amorphous InGaZnO4 of low density (5.53 g/cm³), O atom (of a hydroxyl; neighbours In at 2.06 Å (which has 5 O), In at 2.10 Å (6 O); H at 0.988 Å; 0.99 Å from the defect) at interstitial H (charge +1; as a hydroxyl; nearest metals In at 2.6 Å, In at 2.6 Å, Ga at 2.8 Å, Zn at 3.1 Å and In at 3.1 Å), 1 eV broadening, energy scale calibrated to ZnO's measured peak by r²SCAN with a full core hole (remark: such values missed their lab check; a learned potential made the glass; includes a lasting rearrangement of the glass) => oxygen K-edge XAS onset (0.25 Mb cross-section threshold) 533.02 eV, spectral centroid Ec of the oxygen K-edge absorption in the range 528 to 548 eV 539.47 eV, O K-edge XANES peak energy (peak 1 of 4) 537.4 eV, E_peak (O K-edge XAS, 2nd of 4 peaks) 539.3 eV, energy position of peak 3 of 4 in the O K-edge absorption spectrum 543.7 eV, photon energy of the 4th of 4 absorption maxima at the oxygen K edge 546.9 eV
amorphous GaZnO_x (Ga/Zn = 1/5), O atom (neighbours Zn at 1.94 Å (which has 4 O), Zn at 1.97 Å (4 O), Zn at 1.98 Å (4 O), Zn at 2.05 Å (3 O); 2.85 Å from the defect) at an O vacancy (charge 0; the missing O was bonded to 4 Zn; nearest metals Zn at 1.3 Å, Zn at 1.7 Å, Zn at 1.8 Å, Zn at 2.9 Å and Zn at 3.5 Å), broadening = 1 eV, energy calibrated to expt. ZnO peak by r²SCAN with a full core hole (remark: such values missed their lab check; a learned potential made the glass) => oxygen K-edge XAS onset (0.25 Mb cross-section threshold) 532.07 eV, spectral centroid Ec of the oxygen K-edge absorption in the range 528 to 548 eV 538.69 eV, O K-edge XANES peak energy (peak 1 of 2) 534.6 eV, E_peak (O K-edge XAS, 2nd of 2 peaks) 543.6 eV
amorphous InGaO_x (In/Ga = 1/2), O atom (neighbours Ga at 1.85 Å (which has 5 O), Ga at 1.98 Å (5 O), In at 2.23 Å (6 O)), pristine structure from quench run 7, 1 eV line broadening, absolute energy scale set by the measured peak of ZnO by LAK with a full core hole on r²SCAN geometries (remark: such values missed their lab check; a learned potential made the glass) => oxygen K-edge XAS onset (0.25 Mb cross-section threshold) 531.72 eV, spectral centroid Ec of the oxygen K-edge absorption in the range 528 to 548 eV 538.78 eV, O K-edge XANES peak energy (peak 1 of 5) 533.5 eV, E_peak (O K-edge XAS, 2nd of 5 peaks) 535.0 eV, energy position of peak 3 of 5 in the O K-edge absorption spectrum 539.0 eV, photon energy of the 4th of 5 absorption maxima at the oxygen K edge 542.5 eV
amorphous GaZnO_x (Ga/Zn = 1/2), O atom (neighbours Zn at 1.80 Å (which has 3 O), Ga at 1.89 Å (4 O), Zn at 1.99 Å (5 O), Zn at 2.16 Å (4 O); 3.59 Å from the defect) at an O vacancy (charge +2; the missing O was bonded to 1 Ga and 3 Zn; nearest metals Zn at 2.5 Å, Zn at 2.7 Å, Zn at 2.8 Å, Zn at 2.9 Å and Ga at 3.0 Å), broadening = 1 eV, energy calibrated to expt. ZnO peak by r²SCAN with half a core hole (remark: such values missed their lab check; a learned potential made the glass; includes a lasting rearrangement of the glass) => oxygen K-edge XAS onset (0.25 Mb cross-section threshold) 532.12 eV, spectral centroid Ec of the oxygen K-edge absorption in the range 528 to 548 eV 539.32 eV, O K-edge XANES peak energy (peak 1 of 3) 537.5 eV, E_peak (O K-edge XAS, 2nd of 3 peaks) 538.9 eV, energy position of peak 3 of 3 in the O K-edge absorption spectrum 546.9 eV